Calculated properties

With HSEsol, we obtain for MgCdZn₂Sn₂O₈ in #6 (remark: doubtful: it includes the strain energy of another functional's geometry) a mixing energy relative to CdZnSnO₄ and MgZnSnO₄ in the Pmc21 structure of 3.678 meV per atom.